r2SCAN+rVV10//rev-vdW-DF2 gives the reaction Ru(CH2CHCH2)2(cod)* → Ru(CH2CHCH2)(CH2CCH2)(cod)* + H* on Ru(0001) (cod: 1,5-cyclooctadiene) (remark: the same calculation in rev-vdW-DF2 missed its lab check; it probably has a faster way to split) a forward activation barrier from the adsorbed reactant of 0.32 eV and a transition-state energy relative to the gas-phase reactant of -1.56 eV.